Calculated properties

[r2SCAN meta-GGA] Sc3CSe2 (C2/m): minimum scandium–carbon bond distance d_min = 2.37 Å, minimum scandium–selenium bond distance d_min = 2.62 Å
[r2SCAN meta-GGA] L12 TbTl3: minimum terbium–thallium bond distance d_min = 3.34 Å
[r2SCAN meta-GGA] cubic MgPd2Bi (Fm-3m): minimum magnesium–palladium bond distance d_min = 2.88 Å, minimum palladium–bismuth bond distance d_min = 2.88 Å
[r2SCAN meta-GGA] cubic Eu2CdTl (Fm-3m): minimum europium–cadmium bond distance d_min = 3.40 Å, minimum europium–thallium bond distance d_min = 3.40 Å
[r2SCAN+rVV10] monoclinic C6H6N4O3Pb (P2_1/c): minimum oxygen–hydrogen bond distance d_min = 0.99 Å, minimum carbon–hydrogen bond distance d_min = 1.08 Å, N–N nearest-neighbor distance = 1.18 Å, minimum carbon–oxygen bond distance d_min = 1.26 Å, minimum carbon–nitrogen bond distance d_min = 1.34 Å, C–C nearest-neighbor distance = 1.38 Å
[r2SCAN+rVV10] monoclinic CsAg2BrCl2 (P2_1/m): minimum silver–chlorine bond distance d_min = 2.53 Å, minimum silver–bromine bond distance d_min = 2.73 Å, minimum cesium–chlorine bond distance d_min = 3.51 Å
[r2SCAN meta-GGA] Cs4PtTe (P4/mmm): minimum cesium–platinum bond distance d_min = 3.61 Å, minimum cesium–tellurium bond distance d_min = 3.80 Å
[r2SCAN+rVV10] C6H15BrN3NaO3 (P31c): minimum oxygen–hydrogen bond distance d_min = 0.98 Å, minimum nitrogen–hydrogen bond distance d_min = 1.02 Å, minimum carbon–hydrogen bond distance d_min = 1.10 Å, minimum hydrogen–bromine bond distance d_min = 2.28 Å, minimum sodium–oxygen bond distance d_min = 2.39 Å
[r2SCAN+rVV10] monoclinic Ca3Y2ScTe6 (C2/m): minimum scandium–tellurium bond distance d_min = 3.00 Å, minimum yttrium–tellurium bond distance d_min = 3.07 Å, minimum calcium–tellurium bond distance d_min = 3.10 Å
[r2SCAN+rVV10] orthorhombic Cs2KInAs2 (Ibam): minimum indium–arsenic bond distance d_min = 2.74 Å, minimum potassium–arsenic bond distance d_min = 3.28 Å, minimum cesium–arsenic bond distance d_min = 3.62 Å
[r2SCAN+U] V9O22 (P21/m): minimum vanadium–oxygen bond distance d_min = 1.55 Å
[r2SCAN+rVV10] triclinic C2H12F6N2O6P2U2 (P-1): minimum nitrogen–hydrogen bond distance d_min = 1.03 Å, minimum hydrogen–carbon bond distance d_min = 1.09 Å, minimum hydrogen–phosphorus bond distance d_min = 1.40 Å, minimum phosphorus–oxygen bond distance d_min = 1.53 Å, minimum hydrogen–fluorine bond distance d_min = 1.95 Å, minimum uranium–fluorine bond distance d_min = 2.18 Å
[r2SCAN meta-GGA] tetragonal Ag3Au4Ga (I4/mmm): minimum silver–gold bond distance d_min = 2.85 Å, minimum gold–gallium bond distance d_min = 2.85 Å
[r2SCAN meta-GGA] monoclinic Ru2Ir3 (P2_1/m): minimum ruthenium–iridium bond distance d_min = 2.67 Å, Ru–Ru nearest-neighbor distance = 2.67 Å, Ir–Ir nearest-neighbor distance = 2.68 Å
[r2SCAN meta-GGA] CaLa2Cu6 (P6/mmm): Cu–Cu nearest-neighbor distance = 2.44 Å, minimum calcium–copper bond distance d_min = 3.12 Å, minimum lanthanum–copper bond distance d_min = 3.14 Å
[r2SCAN meta-GGA] Ti6TaRu5 (Immm): minimum titanium–ruthenium bond distance d_min = 2.64 Å, minimum titanium–tantalum bond distance d_min = 2.71 Å
[r2SCAN meta-GGA] tetragonal Fe4Pd15Pt (P4/mmm): minimum iron–palladium bond distance d_min = 2.67 Å, Pd–Pd nearest-neighbor distance = 2.71 Å, minimum palladium–platinum bond distance d_min = 2.74 Å
[r2SCAN+rVV10] orthorhombic RaVSe3 (Cmc2_1): minimum vanadium–selenium bond distance d_min = 2.29 Å, minimum radium–selenium bond distance d_min = 3.49 Å
[r2SCAN+rVV10] monoclinic C7H5N3O (P2_1/c): minimum hydrogen–oxygen bond distance d_min = 1.05 Å, minimum carbon–hydrogen bond distance d_min = 1.08 Å, minimum carbon–nitrogen bond distance d_min = 1.16 Å, C–C nearest-neighbor distance = 1.38 Å
[r2SCAN meta-GGA] monoclinic Ba2AuZn6Ga (C2/m): minimum gold–zinc bond distance d_min = 2.53 Å, Zn–Zn nearest-neighbor distance = 2.55 Å, minimum zinc–gallium bond distance d_min = 2.56 Å, minimum barium–zinc bond distance d_min = 3.45 Å
[r2SCAN+rVV10] monoclinic Na2AsI5 (Cm): minimum arsenic–iodine bond distance d_min = 2.66 Å, minimum sodium–iodine bond distance d_min = 3.08 Å
[r2SCAN meta-GGA] triclinic Pd2Au3Bi2 (P-1): Au–Au nearest-neighbor distance = 2.75 Å, minimum palladium–bismuth bond distance d_min = 2.83 Å
[r2SCAN meta-GGA] tetragonal Sc2Pd2Sn (P4/mbm): minimum scandium–palladium bond distance d_min = 2.72 Å, minimum palladium–tin bond distance d_min = 2.94 Å
[r2SCAN meta-GGA] orthorhombic TiCoB (Pnma): minimum cobalt–boron bond distance d_min = 2.07 Å, minimum titanium–boron bond distance d_min = 2.36 Å
[r2SCAN meta-GGA] hexagonal Li8TiO6 (P6_3cm): minimum titanium–oxygen bond distance d_min = 1.81 Å, minimum lithium–oxygen bond distance d_min = 1.93 Å
[r2SCAN meta-GGA] spinel Y2ZnS4: minimum zinc–sulfur bond distance d_min = 2.40 Å, minimum yttrium–sulfur bond distance d_min = 2.73 Å
[r2SCAN+rVV10] rhombohedral Ti3IrTe8 (R-3m): minimum iridium–tellurium bond distance d_min = 2.70 Å, minimum titanium–tellurium bond distance d_min = 2.76 Å
[r2SCAN meta-GGA] monoclinic NbV8Al2 (C2/m): V–V nearest-neighbor distance = 2.56 Å, minimum niobium–vanadium bond distance d_min = 2.61 Å, minimum vanadium–aluminum bond distance d_min = 2.63 Å
[r2SCAN meta-GGA] tetragonal Ca2Pd4GeSb3 (P-4m2): minimum palladium–antimony bond distance d_min = 2.59 Å, minimum palladium–germanium bond distance d_min = 2.62 Å, minimum calcium–antimony bond distance d_min = 3.38 Å
[r2SCAN meta-GGA] orthorhombic Ag3Au3Al2 (Pmmm): minimum gold–aluminum bond distance d_min = 2.75 Å, Ag–Ag nearest-neighbor distance = 2.77 Å, minimum silver–gold bond distance d_min = 2.79 Å
[r2SCAN meta-GGA] tetragonal Pt5Cu4Al (P4/mmm): minimum platinum–copper bond distance d_min = 2.57 Å, minimum platinum–aluminum bond distance d_min = 2.59 Å
[r2SCAN meta-GGA] NaSbO2F2 (P21/c): minimum antimony–oxygen bond distance d_min = 1.94 Å, minimum antimony–fluorine bond distance d_min = 1.97 Å, minimum sodium–fluorine bond distance d_min = 2.20 Å